First-principles data

formula	space group	case	theory	remark	result
θ-Al2O3	C2/m	N on O's site next to a vacancy of Al, charge 0, spin 1, on the Al site with 4 O at a mean 1.77 Å and the O site with 3 Al at a mean 1.83 Å, about Cs symmetry, nucleus: Al with 6 O at 1.89 to 1.98 Å, part of the defect, 3.75 Å from the atom with the most spin	r2SCAN on HSE06 geometries	the isotropic part lacks core polarization	isotropic hyperfine parameter a for ²⁷Al -0.10 MHz; ²⁷Al dipolar hyperfine coupling b (A_∥ = a_iso + 2b) 0.36 MHz
antipolar Pbca phase of HfO2 with Y and Ta substituted on 6.25% and 6.25% of the cation sites, respectively	-	coherent with the (001) plane of the polar phase at 0% biaxial strain, in its own most stable orientation, one SQS supercell (Hf28Y2Ta2O64)	r2SCAN+rVV10	-	average Bader charge per Y atom 2.25 e; average Bader charge per Hf atom 2.73 e; average Bader charge per Ta atom 3.04 e; average Bader charge per O atom -1.36 e
splitting of adsorbed SiH2I2 into adsorbed SiH2I and one I adatom on the Si-terminated (112) face of tetragonal MoSi2 precovered with iodine at an areal density of 5.6 atoms/nm²	-	lateral cell area: 1.24 nm²	optB88-vdW//rev-vdW-DF2	not checked against measurements; the surface itself rearranges; the layer rearranges into a higher form than its reference, and a lower one may exist; an adsorbed state may be short-lived; the search may have missed a lower arrangement of the layer	reaction energy for separately adsorbed reactants and products 0.50 eV
GaP	-	Os-on-Ga substitution (Os_{Ga}), total magnetic moment 0 μB for q = +1 and 1 μB for q = 0	HISS	from an extrapolated curve; such barriers missed their lab check, and real ones can be far lower	ΔE_b for electron capture, q = +1 (classical, from potential energy curves along the configuration coordinate) 1.75 eV
hydroxylated monoclinic ZrO2(-111) surface (4.5 bridging OH/nm²)	-	surface O atom (bonded to H and Zr, and to Si of the adsorbate; 0.4 Å above the adsorbate-free surface's top heavy atom) beside intact adsorbed SiF4, areal coverage of 0.75 per square nanometer	r2SCAN on r2SCAN+rVV10 geometries	a bond of the surface opens	ground-state QTAIM charge of O -1.41 e; Bader atomic charge q(O) in the core-hole final state, hole charge counted -0.85 e
five-coordinate site of α-AlF3(01-12)	-	reaction Al(N2H4)2* + 3 F* → Al vacancy + AlF3(N2H4)2(g) at a top Al atom (originally bonded to 5 F), A = 1.92 nm² per surface cell	RPBE//r2SCAN+rVV10	not checked against measurements; a state may be metastable	energy cost of releasing the etch product from the surface into the gas phase 1.99 eV
α-cristobalite SiO2(101) surface with 4.9 single silanols/nm²	-	etch step (*O)3SiF + HF(g) → (*O)2SiF2 + *OH (HF breaking the Si-O back bond; biaxially strained by +2%), 1.70 nm² slab model	transition-state theory on HSE06-D3(BJ)//r2SCAN+rVV10	r2SCAN+rVV10 missed its lab check on barriers; a higher saddle may lie on the way	base-10 logarithm of the reaction rate in s⁻¹ per unoccupied site, starting from the gaseous reactant at 1 Torr and 250 °C -6.3; base-10 logarithm of the reaction rate in s⁻¹ per unoccupied site, starting from the gaseous reactant at 1 Torr and 600 °C -2.8; log10 of the rate constant in s⁻¹ for reaction from the adsorbed state at 25 °C -13.8; log10 of the rate constant in s⁻¹ for reaction from the adsorbed state at 250 °C -2.5; log10 of the rate constant in s⁻¹ for reaction from the adsorbed state at 600 °C 3.6
cleavage of the Si–H bond in the SiH(SiH3)2–H cluster model of silicon by F⁻ in aqueous solution	-	no added explicit water, 1 mol L⁻¹ etchant, associative reaction path	LC-ωPBE-D3(BJ)/SMD//B3LYP-D4	this method missed its lab check; no saddle was found, so a constrained structure stands in for it; in ωB97M-V/SMD it lies below a neighboring minimum, so is no barrier from that side; with so few waters the separated reactants lie too high, so the etchant seems too reactive	Gibbs free energy of TS2 (Si–H bond cleavage) relative to the separated reactants at 25 °C 74.2 kJ mol⁻¹
Al_3 on a bare (110)-oriented rutile TiO2 substrate	-	without surface reaction	r2SCAN+rVV10	this method missed its lab check; an atom lies within the surface; the lowest form lies wholly beneath the top layer; the two forms lie at unlike depths, so it's no preference of shape; depends on the slab's thickness	energy change on going from the flat-lying to the heaped or upright form 2.87 eV
amorphous In-Ga oxide (In:Ga = 1:5)	-	O atom (bonded to 3 Ga; 2.70 Å from the defect) at an O vacancy holding one H (charge -1; as H on metal; the missing O was bonded to 3 Ga; nearest metals Ga at 1.9 Å, Ga at 2.1 Å, Ga at 2.2 Å, Ga at 3.2 Å and Ga at 3.3 Å)	DFT (r2SCAN)	not checked against measurements; a learned potential made the glass; metals trap two of the electrons, and in HSE06 such forms are almost never as stable as charge +1; without the cell's charged background, about 0.2 eV higher per unit of positive charge; with the core hole its sign may differ	initial-state O 1s core-level binding energy shift relative to the O average in the defect-free film -0.10 eV; initial-state contribution to the O 1s binding energy shift, referenced to the same atom with no defect present 0.19 eV
reaction CNH* → NH* + C* on Al-terminated D023-ZrAl3(110)	-	-	harmonic transition-state theory on rev-vdW-DF2	this method missed its lab check on barriers	log10 k_fwd (s⁻¹) at 200 °C 8.0; log10 k_fwd (s⁻¹) at 300 °C 8.9; log10 k_fwd (s⁻¹) at 400 °C 9.6; log10 of the reverse rate coefficient in s⁻¹ per surface site at 300 °C, for unit coverages of the reacting species -0.8
H_i at the Si3N4/Al0.25Ga0.75N interface for both polarities of Al0.25Ga0.75N	-	2.0 Å into the amorphous Si3N4 from interface 2, the N face, (000-1), of Al0.25Ga0.75N against Si3N4, bonded to 1 N at charge +1, bonded to 1 N at charge -1	hybrid DFT (HSE06)	one site in one model; a metastable level; the defect moves or rebonds away from this site; the H stays a proton, with its electrons on the stack's own atoms; this method missed its lab check; includes rebonding	ε_vert(0→+1) − E_VBM(Al0.25Ga0.75N) 2.18 eV; reorganisation energy released in charge state +1 after vertical charge transition from 0 1.41 eV; mass-weighted displacement ΔQ between charge states +1 and 0 3.1 amu^½ Å